Simulation summary

Formula; Space group; Theory; Result
trigonal HfLiKCl6; #163; r2SCAN+rVV10; "ab-plane hole mass 14 m0; hole eff. mass (c direction) 20 m0"
tetragonal RuReTa3; #123; r2SCAN meta-GGA; "reflectance at 450 nm 55 %; reflectance at 550 nm 55 %; reflectance at 633 nm 58 %; reflectance at 650 nm 58 %"
Y8Ga3Se4S; R-3m; r2SCAN meta-GGA; average interband ε₂ between 800 and 2500 nm 24
trigonal SnGa2F8; #164; r2SCAN shifted to the HSE06 gap; "static refractive index n(0) 1.62; clamped-ion dielectric permittivity ε(∞) 2.61; n at 589 nm 1.65; double refraction at long wavelengths 0.045; Δn at 589 nm 0.078; νd 22"
monoclinic NaCs3Sb2; #15; r2SCAN+rVV10; "mean Bader charge on cesium atoms 0.65 e; mean Bader charge on sodium atoms 0.78 e; mean Bader charge on antimony atoms -1.36 e"
InGaTe3; Cc; r2SCAN+rVV10; "stiffness matrix element C11 53.4 GPa; stiffness matrix element C12 16.7 GPa; stiffness matrix element C13 16.2 GPa; stiffness matrix element C22 48.5 GPa; stiffness matrix element C23 9.7 GPa; stiffness matrix element C33 65.8 GPa"
hexagonal InAuTi; #194; r2SCAN meta-GGA; "average volume of titanium atoms by Bader partitioning 12.7 Å^3; average volume of gold atoms by Bader partitioning 25.0 Å^3; average volume of indium atoms by Bader partitioning 18.8 Å^3"
orthorhombic Bi2Pd5Ca; #71; r2SCAN meta-GGA; "average volume of calcium atoms by Bader partitioning 13.0 Å^3; average volume of palladium atoms by Bader partitioning 20.0 Å^3; average volume of bismuth atoms by Bader partitioning 24.1 Å^3"